Relaxed structures from a DFT study of La on Hf's site next to Y on Hf's site in HfO2 (Pca21)

They can include metastable forms and reference structures, such as a clean host or a free molecule. Learned potentials proposed many of the starting structures, and made any amorphous part.

A periodic cell (Hf46LaO96Y, charge -2), relaxed in r2SCAN:
144
Lattice="-5.2462 -10.0603 5.0588 -5.2462 5.0301 -10.1176 5.2462 -5.0301 -10.1176" pbc="T T T"
Hf -0.175 -1.155 -17.685
O -1.403 -4.828 -16.424
O -1.364 0.235 -16.434
O -0.696 -2.14 -15.865
O -3.291 -2.913 -15.811
Hf -2.453 -6.202 -15.177
Hf 0.162 -3.841 -15.175
Hf -2.461 -1.153 -15.171
O -3.843 -5.25 -13.907
O -1.222 -4.833 -13.915
O -1.198 0.191 -13.912
O -3.764 -0.256 -13.808
O 0.703 -2.86 -13.353
O -4.551 -7.911 -13.347
O -1.956 -7.171 -13.34
O -4.554 -2.911 -13.331
O -1.902 -2.184 -13.333
Hf -0.172 -6.194 -12.658
Hf -2.789 -3.867 -12.657
Hf 2.449 -3.846 -12.653
Hf -0.166 -1.17 -12.653
Hf -2.787 -8.887 -12.644
Hf -5.404 -6.209 -12.65
Hf -2.768 1.166 -12.595
O -4.015 -10.249 -11.378
O -1.4 -9.849 -11.381
O -4.005 -5.236 -11.388
O 1.226 -5.228 -11.394
O -1.397 -4.82 -11.381
O 3.844 -4.826 -11.383
O -1.37 0.189 -11.381
O -4.002 -0.216 -11.342
O -3.306 -7.904 -10.816
O -0.697 -7.191 -10.837
O -5.876 -7.149 -10.795
O -3.323 -2.877 -10.833
O 1.93 -2.876 -10.815
O -5.952 -2.21 -10.79
O -0.688 -2.153 -10.817
O -3.264 2.112 -10.676
Hf -2.445 -11.226 -10.121
Hf -5.07 -8.878 -10.113
Hf 0.171 -8.886 -10.091
Hf -2.436 -6.206 -10.124
Hf 2.782 -6.187 -10.083
Hf -5.063 -3.88 -10.122
Hf 0.165 -3.861 -10.118
Hf -2.463 -1.174 -10.13
Hf -5.082 1.164 -10.12
O -3.835 -10.249 -8.858
O -3.843 -5.242 -8.858
O 1.376 -5.213 -8.873
O -1.221 -4.834 -8.861
O 4.026 -4.833 -8.85
O -1.257 0.227 -8.891
O -1.221 -9.868 -8.846
O -6.467 -4.816 -8.845
O -3.865 -0.207 -8.842
O -6.476 0.214 -8.81
O -1.943 -2.168 -8.353
O -1.943 -12.192 -8.267
O -4.545 -7.903 -8.272
O -7.156 -7.199 -8.306
O -1.919 -7.221 -8.331
O -4.567 -2.872 -8.302
O 0.691 -2.859 -8.289
O -7.187 -2.156 -8.268
O -4.59 2.172 -8.271
O 0.668 -7.929 -8.215
O 3.297 -7.16 -8.24
Hf -0.192 -1.122 -7.666
Hf -0.165 -11.232 -7.592
Hf -2.786 -8.898 -7.595
Hf 2.449 -8.877 -7.563
Hf -5.422 -6.2 -7.587
Hf -0.182 -6.21 -7.563
Hf -8.047 -3.863 -7.586
Hf -2.816 -3.86 -7.6
Hf 2.456 -3.863 -7.592
Hf -5.426 -1.169 -7.586
Hf -2.822 1.208 -7.62
O 1.329 -5.341 -6.382
O -1.54 -4.974 -6.391
O -1.413 0.355 -6.366
O -4.015 -10.27 -6.334
O 1.221 -10.273 -6.31
O -1.398 -9.871 -6.324
O -9.265 -5.227 -6.3
O -4.076 -5.205 -6.338
O -6.669 -4.84 -6.324
O -4.042 -0.166 -6.333
O -0.798 -1.935 -5.952
O 2.062 -2.789 -5.862
O -0.686 -12.23 -5.773
O -3.326 -7.921 -5.773
O -5.944 -7.191 -5.761
O -0.694 -7.218 -5.752
O -8.566 -2.875 -5.753
O -3.312 -2.854 -5.781
O -5.957 -2.161 -5.778
O -3.339 2.187 -5.763
Hf -2.437 -11.241 -5.068
Hf -5.071 -8.887 -5.073
Hf 0.171 -8.896 -5.051
Hf -5.077 -3.854 -5.058
Hf -2.454 -1.092 -5.114
Hf 0.173 -13.917 -5.049
Hf -7.7 -6.193 -5.038
Hf -2.49 -6.238 -5.016
La 0.066 -3.75 -5.012
O -3.836 -10.253 -3.827
O -1.212 -9.897 -3.799
O -3.949 -5.307 -3.83
O -9.102 -5.229 -3.783
O -6.498 -4.804 -3.791
O -3.849 -0.168 -3.796
O -1.247 0.28 -3.813
O -1.277 -5.053 -3.722
O -1.76 -2.133 -3.444
O -1.898 -12.24 -3.267
O -4.596 -2.807 -3.302
O -4.58 -7.927 -3.214
O -1.925 -7.297 -3.223
O -7.18 -7.147 -3.193
O 0.774 -2.832 -2.916
Hf -2.806 -8.922 -2.521
Hf -5.406 -6.183 -2.524
Hf -0.159 -6.247 -2.484
Y -2.758 -3.833 -2.502
Hf -0.192 -1.126 -2.512
O -4.038 -10.247 -1.283
O -1.389 -9.87 -1.273
O -4.051 -5.261 -1.203
O -1.325 -4.901 -1.17
O -3.312 -7.908 -0.689
O -5.932 -7.153 -0.655
O -0.741 -2.167 -0.704
O -3.36 -2.84 -0.541
Hf -2.427 -11.212 -0.004
Hf -5.084 -8.875 -0.025
Hf -2.457 -6.201 0.021
O -3.861 -10.272 1.261
O -3.841 -5.229 1.298
O -4.552 -7.906 1.838
